Calculated properties

crystal, symmetry, system, expt., functional, remark, highest zone-center phonon [cm⁻¹]
W2AlNi, "Pmm2, no. 25", -, -, PBEsol, without LO-TO splitting, 366
Ba2CdIn2O6, "C2/m, no. 12", -, -, r2SCAN+D3(BJ)-ATM, without LO-TO splitting, 668
Sc2FeRuIn2, "Amm2, no. 38", +1.2% uniaxial strain along [100], -, r2SCAN, without LO-TO splitting, 282
In2CuGa3O6, "C2/m, no. 12", +3% biaxial strain in the (001) plane, -, MACE-MPA-0 (machine-learned potential), without LO-TO splitting, 558
Ag2TiF6 (silver hexafluorotitanate), "P-31m, no. 162", -, -, r2SCAN, without LO-TO splitting, 596
TaNiGa, "F-43m, no. 216", -1% biaxial strain in the (001) plane, -, HSE06, without LO-TO splitting, 281
rhombohedral graphite (C), R-3m, -0.8% biaxial strain in the (0001) plane, "unstrained C (diamond, Fd-3m): highest zone-centre phonon 1332 cm⁻¹ (single crystal, Raman)", rev-vdW-DF2, without LO-TO splitting, 1603
MgHf2Ir, "Fm-3m, no. 225", -, -, PBEsol, without LO-TO splitting, 298
Ga4TeSeS2, "R3m, no. 160", -, -, PET-MAD-S 1.6+D3(BJ) (machine-learned potential), without LO-TO splitting, 333
Cr5Pt, Cmmm, -, -, PBEsol, doubtful; without LO-TO splitting, 300
MoNi2, "Cmcm, no. 63", on the lattice of MoRh2, -, PBEsol, without LO-TO splitting, 201
α-tin(II) oxide, "P4/nmm, no. 129", -1% uniaxial strain along [110], -, rVV10, without LO-TO splitting, 445